YCoNiSi2(103) surface (space group I-4m2), top layer Co, then Si | DFT-r2SCAN | work function Φ: 4.0 eV
Hf2ZrAl(001) surface (space group P4/mmm), top layer ZrAl, then 2 Hf and, on the other side, top layer 2 Hf, then ZrAl | DFT-r2SCAN | average surface energy: 1.90 J/m² | mean direction-averaged surface stress (tensile positive): 1.9 N/m
AgTaO3 (space group R-3c), Sr_Ag, Δμ from equilibrium with the host's decomposition products | r²SCAN with HSE06 band edges (remark: further charges may be stable) | formation energy at the VBM for charge state +1: -1.10 eV | formation energy at the VBM for charge state 0: 2.27 eV
CaPtSn(001) surface (space group Pnma), top layer Ca, then Pt | DFT-r2SCAN | half the trace of the surface stress tensor (tensile positive): 1.0 N/m